Simulation summary

We ran DFT (PBEsol) on the band of the Ga-C stretch of CH3 bonded to Ga (one mode per cell) at the reacting site after the step GaMe3 → GaMe2* + Me* on clean Mo(110) surface (computational cell 1.1 nm² in area) (remark: not checked against measurements; the product may have lower forms) and found that its out-of-plane IR intensity per cell is 6.2 km/mol.
When the band of the bend of CH bonded to two C and Hf (the 4th highest in wavenumber of 5 such; 5 modes per cell) at the reacting site after the step N-H* + Hf(MeCp)2Me(OMe) → N-Hf(MeCp)2(OMe)* + CH4 on β-Si3N4(0001) with 6.0 NH2 and 6.0 NH per nm² (1.5 nm² cell) is calculated with DFT (PBEsol) (remark: not checked against measurements; the product may have lower forms; rough, from few k-points), the IR band intensity per simulation cell (sum over both field directions parallel to the surface) is 58 km/mol.